First-principles data

With DFT-r2SCAN, we obtain for the ordered Hf1.5Zr0.5N(201) surface (space group Pm) an E_surf of 2.29 J/m^2. With DFT-r2SCAN, we obtain for the ZrNb3N4(11-20) surface (space group P-6m2) an E_surf of 2.70 J/m^2. With DFT-r2SCAN, we obtain for the Sc2PdGe(012) surface (space group P21/m) an E_surf of 1.21 J/m^2. Calculations on the SrLuCuS3(130) surface (space group Cmcm) with DFT-r2SCAN yield an E_surf of 0.58 J/m^2. With DFT-r2SCAN, we obtain for the Ba5Sb2O2(110) surface (space group Ima2) an E_surf of 0.50 J/m^2. Calculations on the ordered Mg0.125Cd0.875BeSi2As4(110) surface (space group I-4) with DFT-r2SCAN yield an E_surf of 0.75 J/m^2. With DFT-r2SCAN, we obtain for the (102) surface of Ni3RuGe2 (space group Pmc21) (no spin) an E_surf of 1.69 J/m^2. Calculations on the ordered MgTe0.25Se0.5S0.25(113) surface (space group P-4m2) with r2SCAN+rVV10 yield an E_surf of 0.70 J/m^2. With r2SCAN+rVV10, we obtain for the YSb15Br48(110) surface (space group Cm) an E_surf of 0.17 J/m^2. With DFT-r2SCAN, we obtain for the ordered In0.75Al1.25O3(110) surface (space group Ia-3d) an E_surf of 2.07 J/m^2. With DFT-r2SCAN, we obtain for the (10-10) surface of Ti10Ga3Sb3 (space group P-62m) an E_surf of 1.67 J/m^2. Calculations on the Co4RuAl(001) surface (space group C2/m) with DFT-r2SCAN yield an E_surf of 2.46 J/m^2. Calculations on the pyrite-type magnesium ditelluride(201) surface with r2SCAN+rVV10 yield an E_surf of 0.56 J/m^2. With r2SCAN+rVV10, we obtain for the double perovskite Ba2MgTeO6(110) surface an E_surf of 1.46 J/m^2. Calculations on the W2Al(21-30) surface (space group P-3m1) with DFT-r2SCAN yield an E_surf of 2.76 J/m^2. With r2SCAN+rVV10, we obtain for the LaNi(010) surface (space group Cmcm) (no spin) an E_surf of 0.78 J/m^2. With DFT-r2SCAN, we obtain for the ordered Ga1.5Al0.5O3(40-1) surface (space group Cm) an E_surf of 1.22 J/m^2. Calculations on the (011) surface of Y16Al15MoO48 (space group P-1) with DFT-r2SCAN yield an E_surf of 1.68 J/m^2. Calculations on the Ga7Te10(12-32) surface (space group R32) with DFT-r2SCAN (remark: perhaps lowered by a distortion) yield an E_surf of 0.35 J/m^2. Calculations on the C4P2F12(101) surface (space group P21/c) with r2SCAN+rVV10 yield an E_surf of 0.11 J/m^2. With DFT-r2SCAN, we obtain for the (110) surface of Sr2Al2O5 (space group Ima2) an E_surf of 1.28 J/m^2. Calculations on the (10-12) surface of Ba3MgSb2O9 (space group P63/mmc) with DFT-r2SCAN yield an E_surf of 1.14 J/m^2. Calculations on the (10-14) surface of CdSnBiSb (space group R3m) with r2SCAN+rVV10 yield an E_surf of 0.41 J/m^2. Calculations on the Cu2GeSeS2(100) surface (space group Cmc21) with DFT-r2SCAN yield an E_surf of 0.32 J/m^2. With DFT-r2SCAN, we obtain for the calcium yttrium aluminate(11-23) surface (space group R3m) an E_surf of 0.95 J/m^2. With r2SCAN+U+rVV10, we obtain for the cobalt(II) tellurite(001) surface (space group Pnma) an E_surf of 0.58 J/m^2. Calculations on the HgGa4As4Se(0001) surface (space group R3m) with DFT-r2SCAN yield an E_surf of 0.59 J/m^2. With DFT-r2SCAN, we obtain for the Sc4N(021) surface (space group C2/c) an E_surf of 1.42 J/m^2. With DFT-r2SCAN, we obtain for the In3Al8BiSb12(-411) surface (space group P1) an E_surf of 0.50 J/m^2. Calculations on the Mn2Pt5Ge(010) surface (space group Pbam) with DFT-r2SCAN yield an E_surf of 1.65 J/m^2. With DFT-r2SCAN, we obtain for the ZnSn2As3(010) surface (space group Cc) an E_surf of 0.27 J/m^2. Calculations on the TiTaC(10-12) surface (space group P3m1) with DFT-r2SCAN yield an E_surf of 2.39 J/m^2.